Computed values

Lu₃TaO₇ (C222₁) by r2SCAN -> volume 12.8 Å³/atom
Cs₃YSb₂ (Ibam), temperature: 300 by r2SCAN -> lattice thermal conductivity along c at 300 K by the Boltzmann equation in r2SCAN 0.67 W/(m K)